DFT results

CoNi [P3̄m1], neutral Ni monovacancy (V_Ni), Ni-rich environment, 36 atoms per supercell; GGA-PBEsol; defect formation energy: 1.86 eV